Simulation summary

| crystal | symmetry | system | method | result | experiment |
|---|---|---|---|---|---|
| TiPd7 | Fm-3m, #225 | +1.5% biaxial strain in the (001) plane | GFN1-xTB (tight binding) | minimum optical phonon frequency ω_min at the Γ point (imaginary modes negative) 36.39 1/cm | - |
| BaN2 | C2/c, #15 | - | HSE | minimum optical phonon frequency ω_min at the Γ point (imaginary modes negative) 78.64 1/cm | - |
| Zr2Ti2SnSb | I4mm, #107 | - | r²SCAN | minimum optical phonon frequency ω_min at the Γ point (imaginary modes negative) 90.78 1/cm | - |
| α-Si3N4 | P31c, #159 | +4.5% shear strain between [0001] and [11-20] | r²SCAN | minimum optical phonon frequency ω_min at the Γ point (imaginary modes negative) 202.1 1/cm; average high-frequency dielectric constant 4.026; long-wavelength index of refraction (isotropic average) 2.007 | unstrained Si3N4 (amorphous): electronic permittivity 3.8; unstrained Si3N4 (α, P31c): refractive index 2.1 (single crystal) |
| Sr2SnO3Se | Ama2, #40 | - | r²SCAN | minimum optical phonon frequency ω_min at the Γ point (imaginary modes negative) -56.68 1/cm | - |
| RuCuP | F-43m | - | SOGGA | minimum optical phonon frequency ω_min at the Γ point (imaginary modes negative) 227.7 1/cm | - |
| stannite-type Cu2ZnSiTe4 | - | at 6 GPa | HSE | minimum optical phonon frequency ω_min at the Γ point (imaginary modes negative) 45.52 1/cm | - |
| AsF3 | Ama2, #40 | - | HSE06+D3 | minimum optical phonon frequency ω_min at the Γ point (imaginary modes negative) 41.94 1/cm | - |
| TiHfNbIr | F-43m, #216 | - | GGA-PBEsol | minimum optical phonon frequency ω_min at the Γ point (imaginary modes negative) 145.7 1/cm; electron-phonon coupling parameter 0.557; conduction-electron mean free path at 300 K 4.105 nm | - |
| YAgSSe | Cmm2, #35 | - | HSE | minimum optical phonon frequency ω_min at the Γ point (imaginary modes negative) 36.06 1/cm | - |
| Al4SiGe3P4 | Cm, #8 | -1% biaxial strain in the (001) plane | GGA-PBEsol | minimum optical phonon frequency ω_min at the Γ point (imaginary modes negative) 61.28 1/cm | - |
| cristobalite-type PNO | I212121, #24 | +1.6% uniaxial strain along [100] | r2SCAN+D4 | minimum optical phonon frequency ω_min at the Γ point (imaginary modes negative) 230.3 1/cm; average high-frequency dielectric constant 3.048; long-wavelength index of refraction (isotropic average) 1.746 | - |